Computed values

## Sr3ZrHfSnO9 [Amm2, #38]
PBEsol results
electron effective mass: 0.43 m₀

## K4HgAsP [R3m, #160]
PBEsol results
electron effective mass: 0.27 m₀

## Al2AsSb [Pmn2_1, #31]
PBE results
electron effective mass: 0.40 m₀

## CdHgZnS3 [P3m1]
PBE results
electron effective mass: 0.08 m₀

## MgZnCl4 [C2/m, #12]
LDA results
electron effective mass: 0.43 m₀

## scandium aluminate (ScAlO3) [R3c, #161]
PW91 results
remark: doubtful
electron effective mass: 2.66 m₀

## Hf2TiS6 [C2/m, #12], freestanding sheet, 2L
rev-vdW-DF2 results
electron effective mass: 0.54 m₀

## HfZrGe2O8 [Pm, #6]
PBE results
electron effective mass: 0.85 m₀

## Pb4HfTiSn2O12 [I4mm, #107]
PBEsol+U results
electron effective mass: 0.40 m₀

## GaAl3InSb5 [Cm, #8]
PBEsol results
electron effective mass: 0.05 m₀

## LiAgNb2O6 [R3, #146]
PBE results
electron effective mass: 2.00 m₀

## cadmium(II) chloride (CdCl2) [R-3m, #166]
LDA results
electron effective mass: 0.34 m₀

## Al10Sb5PAs4 [P1, #1]
r²SCAN results
electron effective mass: 0.35 m₀

## Al6P4SbAs [Cm, #8]
PBEsol results
remark: doubtful
electron effective mass: 0.31 m₀

## BiSb5Se2Te7 [Cm, #8], freestanding sheet, 1L
rev-vdW-DF2 results
electron effective mass: 0.11 m₀

## SnGeS4 [I4_1/a, #88], freestanding sheet, 3L
rev-vdW-DF2 results
electron effective mass: 0.22 m₀

## La2InGaO6 [R-3, #148]
revPBE results
electron effective mass: 0.48 m₀

## In9Al2GaN12 [P31m, #157]
LDA results
remark: doubtful: the gap is so narrow that the bands may be inverted
electron effective mass: 0.05 m₀

## GeSiN2S [Cm, #8]
PBEsol+D3 results
electron effective mass: 0.52 m₀

## Cs4SnGeI7Cl5 [P1, #1]
r²SCAN results
electron effective mass: 0.48 m₀

## NaLiIn2Te4 [I422, #97]
PBEsol results
electron effective mass: 0.20 m₀

## Sr2PbMgNb2O9 [P-3m1, #164]
r²SCAN+rVV10 results
remark: doubtful
electron effective mass: 0.76 m₀

## Si3H [P-3m1, #164], freestanding sheet, 1L
WC results
electron effective mass: 0.21 m₀

## Bi2Br3I3 [Cm, #8]
PBE results
electron effective mass: 0.46 m₀